Computed values

HfNb₁₁ [Cmmm] | PET-MAD-S 1.6 (machine-learned potential) | softest optical mode frequency at q = 0 (negative if unstable) 76.01 cm⁻¹
YScCu [P4/nmm] | PET-OMAD-S (machine-learned potential) | softest optical mode frequency at q = 0 (negative if unstable) 83.43 cm⁻¹
MnPt₂Al₄ [R3̄m] | MACE-MPA-0 (machine-learned potential) | softest optical mode frequency at q = 0 (negative if unstable) 73.84 cm⁻¹
SrIrO₄ [C2/c] | MACE-MPA-0 (machine-learned potential) | softest optical mode frequency at q = 0 (negative if unstable) 42.75 cm⁻¹
Ta₄Mo₃ [R3̄m] | DFT-PBEsol | softest optical mode frequency at q = 0 (negative if unstable) 121.7 cm⁻¹
Ta₅Co [Cmmm] | PET-OMat-S (machine-learned potential) | softest optical mode frequency at q = 0 (negative if unstable) 89.12 cm⁻¹
CrMoCN [P3m1] | DFT-PBEsol | softest optical mode frequency at q = 0 (negative if unstable) 234.3 cm⁻¹
HfZr₂NbN₄ [P4/mmm] | DFT-PBEsol | softest optical mode frequency at q = 0 (negative if unstable) 121.0 cm⁻¹
LiTaCoAl [F-43m] | DFT-PBEsol | softest optical mode frequency at q = 0 (negative if unstable) 220.9 cm⁻¹
Cr₈Ru [I4/mmm] | MACE-MPA-0 (machine-learned potential) | softest optical mode frequency at q = 0 (negative if unstable) 129.0 cm⁻¹
TaPt₂Ni [Pmmn] | EAM (force field) | softest optical mode frequency at q = 0 (negative if unstable) 56.45 cm⁻¹
LaFe₂Si [R3m] | PET-OMat-S (machine-learned potential) | softest optical mode frequency at q = 0 (negative if unstable) 99.75 cm⁻¹
Mn₂ZnGa [Fm3̄m] | PET-OMat-S (machine-learned potential) | softest optical mode frequency at q = 0 (negative if unstable) 182.8 cm⁻¹
FeCo₃Ni₃ [P6₃/m] | MACE-MPA-0 (machine-learned potential) | softest optical mode frequency at q = 0 (negative if unstable) 144.2 cm⁻¹
Nb₂WMo₄ [Fmm2] | PET-OMAD-S (machine-learned potential) | softest optical mode frequency at q = 0 (negative if unstable) 53.54 cm⁻¹
FeCoGaSi [F-43m] | PET-OMat-S (machine-learned potential) | softest optical mode frequency at q = 0 (negative if unstable) 237.6 cm⁻¹
CoNiCu₂ [R3̄m] | MACE-MPA-0 (machine-learned potential) | softest optical mode frequency at q = 0 (negative if unstable) 87.04 cm⁻¹
CuAl₂Se₄ [I4̄2m] | DFT-PBEsol | softest optical mode frequency at q = 0 (negative if unstable) 79.19 cm⁻¹
TiMo₂NbC₄ [C2/m] | PET-OMAD-S (machine-learned potential) | softest optical mode frequency at q = 0 (negative if unstable) 71.65 cm⁻¹
La₃NiCu₃ [C2/m] | DFT-PBEsol | softest optical mode frequency at q = 0 (negative if unstable) 35.03 cm⁻¹
NbCu₂ [P6₃/mmc] | DFT-PBEsol | softest optical mode frequency at q = 0 (negative if unstable) 99.14 cm⁻¹
Ge₃C [Imm2] | PET-OMat-S (machine-learned potential) | softest optical mode frequency at q = 0 (negative if unstable) 43.19 cm⁻¹
Nb₆CP₂ [C2/m] | DFT-PBEsol | softest optical mode frequency at q = 0 (negative if unstable) 131.2 cm⁻¹
Pt₂NiSi₄ [R3̄m] | SevenNet-0 (machine-learned potential) | softest optical mode frequency at q = 0 (negative if unstable) -34.92 cm⁻¹